Calculated properties

According to r2SCAN+rVV10, Sr(XeF$_{2}$)$_{3}$(PF$_{6}$)$_{2}$ (C2/m) has a nearest neighbours (P–F) of 1.59 Å, a nearest neighbours (Xe–F) of 1.99 Å and a nearest neighbours (Sr–F) of 2.46 Å.
At the DFT (r2SCAN) level, BaAg4Se3 (Cmcm) shows a volume of 24.2 Å³ per atom.
At the DFT (r2SCAN) level, PrNi$_{2}$Sn$_{2}$ (I4/mmm) shows an interband ε2 (3 eV) of 11 and an interband ε2 (5 eV) of 11.
According to DFT (r2SCAN), Rh4IrPt5 (P-1) has a states at the Fermi level per eV per atom of its element (Rh 4d) of 1.75, a states at the Fermi level per eV per atom of its element (Ir 5d) of 1.46 and a states at the Fermi level per eV per atom of its element (Pt 5d) of 1.18.